DFT results

1. Hf3Co4Ru2Sn3 (I4/mmm), double counting: fixed, bands: r2scan, kelvin: 600: r2SCAN+DMFT at 600 K with a fixed double counting magnetic ions' share of the states at the poorer edge of the gap by DMFT, taken as 0 if there is no gap or a wide band sets it 0.00 %